{"formula": "HfO2/SiO2 on Si(110)", "case": "added O atom (bonded to 3 Hf at 2.02 to 2.24 Å; 0.8 Å into the amorphous HfO2 from the SiO2/HfO2 interface nearest the channel's lower face) at interstitial O (charge -2; 0.8 Å into the amorphous HfO2 from the SiO2/HfO2 interface nearest the channel's lower face) in a stack", "xc": "DFT-HSE06", "remark": "one small model of the interface; includes a wider rearrangement of the stack", "intrinsic-atomic-orbital (IAO) charge of O (ground state) [e]": -0.81}
{"formula": "amorphous Al2O3 on amorphous InGaZn4O7", "case": "O atom (bonded to 2 Al at 1.81 to 1.92 Å and 2 Zn at 1.99 to 2.08 Å; 3.0 Å from the defect's centre; 0.2 Å into the amorphous Al2O3 from the interface) at C on O's site with added H (charge -1; 1.6 Å into the amorphous InGaZn4O7 from the interface) in a stack", "xc": "DFT-HSE06", "remark": "one small model of the interface; a lower structure may be missing", "intrinsic-atomic-orbital (IAO) charge of O (ground state) [e]": -1.06}